{"compound": "C15 TaV2", "space_group": "Fd-3m", "system": "Pb substituting for Ta, 1 in 8", "method": "r2SCAN meta-GGA", "N(E) within ~0.4 eV of E_F [states/eV per atom]": 1.003}
{"compound": "Hf₃Zr₂S₄Se₆", "space_group": "Cm", "system": "two-dimensional crystal, 2 ML", "method": "DFT-LDA", "IP [eV]": 5.9}